Crystal  Symmetry  Case  Method  Remark  Formation energy [eV]
ThTa2O7  #2  V_Th^{×} defect, 40-atom cell, chemical potentials of the pure elements  DFT-r2SCAN  -  18.1
Li2MgI4  #65  I_Mg^{×} defect, 42-atom cell, chemical potentials of the pure elements  PET-OMat-S (machine-learned potential)  -  4.8
In8N5P3  Pm  neutral Cu interstitial, 32-atom cell, from the pure elements  DFT-r2SCAN  -  1.1
TiPtS4  #164  S_Pt^{×} defect, 36-atom cell, chemical potentials of the pure elements  PET-MAD-S 1.6+D3(BJ) (machine-learned potential)  -  2.6
ordered GaP0.375As0.375Sb0.25  #38  V_As^{×} defect (site 1 of 2), 32-atom cell, chemical potentials of the pure elements  DFT-r2SCAN  -  3.1
Ba2AuSb  P4/mmm  neutral Sb interstitial, 32-atom cell, from the pure elements  DFT-PBEsol  -  0.5
Ga5AlPSb5  #1  P_Ga^{×} defect (site 4 of 5), 24-atom cell, chemical potentials of the pure elements  DFT-HSE06  doubtful: it includes the strain energy of another functional's geometry  2.3
BaPt2As2  #139  V_Ba^{×} defect, 25-atom cell, chemical potentials of the pure elements  DFT-r2SCAN  -  4.1
sodalite-type Cd4Al6O12Te  -  Al_Cd^{×} defect, 46-atom cell, chemical potentials of the pure elements  DFT-PBEsol  -  -1.2
In2AlSb3  #59  V_In^{×} defect (site 2 of 2), 24-atom cell, chemical potentials of the pure elements  TM  doubtful: it includes the strain energy of another functional's geometry  0.9
Pt4Ag  #166  V_Pt^{×} defect (next to 12 Pt), 35-atom simulation cell, Ag-rich chemical potentials  PET-OMat-S (machine-learned potential)  -  0.6
MoNi3  P63/mmc  neutral Mo vacancy, 24-atom cell, Ni-rich  DFT-r2SCAN  -  1.1
Ga6NP5  #21  V_P^{×} defect (site 2 of 3), 24-atom cell, chemical potentials of the pure elements  DFT (LDA)  -  2.9
In3Al3PAs5  #1  As_In^{×} defect (site 2 of 3), 36-atom cell, chemical potentials of the pure elements  DFT-PBEsol  -  1.7
Na4CdAs2  R-3m  neutral Na vacancy (9-fold site), 28-atom cell, from the pure elements  DFT-r2SCAN  -  1.9
ordered Sn0.25Ge0.75Te  #6  Te_Ge^{×} defect (site 2 of 3), 32-atom cell, chemical potentials of the pure elements  rVV10  -  1.1
ordered Ga0.75Al0.25P0.5As0.5  #35  P_Ga^{×} defect (site 2 of 2), 32-atom cell, chemical potentials of the pure elements  PET-OMat-S (machine-learned potential)  -  2.4
PbCdSn2Se4  #6  V_Sn^{×} defect (site 1 of 2), 32-atom cell, chemical potentials of the pure elements  rVV10  -  1.3
Ti6CN  P-31c  neutral C vacancy, 48-atom cell, from the pure elements  DFT-PBEsol  -  2.0
FeCoAl  #156  Fe_Co^{×} defect (14-fold site), 36-atom cell, chemical potentials of the pure elements  MS-PBEl  doubtful: it includes the strain energy of another functional's geometry  0.5
Ga3Al4P6As  #160  Ga_Al^{×} defect (site 3 of 4), 56-atom cell, chemical potentials of the pure elements  DFT-PBEsol  -  0.4
Ta3Ru4Cu  #47  Cu_Ta^{×} defect (8-fold site), 32-atom cell, chemical potentials of the pure elements  DFT-r2SCAN  -  1.0
ordered In0.6Al0.4As0.2Sb0.8  #5  V_Sb^{×} defect (next to 2 Al and 2 In), 30-atom cell, chemical potentials of the pure elements  r2SCAN+D3(BJ)-ATM+SOC  doubtful: it includes the strain energy of another functional's geometry  3.4
HfAsO4F  #12  V_As^{×} defect, 28-atom cell, chemical potentials of the pure elements  DFT-PBEsol  -  9.1